DFT results

formula & space group & method & remark & result \\
\hline
tetragonal Ti₃Ge & I4̄, tetragonal & r2SCAN & the magnetic order is undecided & site magnetic moment (max.) 0.39 μB; saturation magnetization 0.00 T; absolute spin polarisation at the Fermi level 0.00 %; energy by which FM order is favored over the best competing order -3 meV per magnetic atom \\
Cs2CdSnSe4 & I-42m & r2SCAN+rVV10 & - & magnetization M 0.00 μ_B/atom \\